formula  system  theory  remark  Bader charge of Zn (ground state) [e]  Bader charge of Zn (with the core hole, counting its charge) [e]
hydroxylated wurtzite ZnO(0001), with 5.6 bridging OH per nm²  surface Zn atom (bonded to 4 O; 1.4 Å below the adsorbate-free surface's top heavy atom) beside intact adsorbed ZnEt2, coverage 0.92 per nm²  r2SCAN on r2SCAN+rVV10 geometries  the slab has an unscreened polarization field; at best metastable, as a reacted form is lower; a bond of the surface opens  1.28  1.85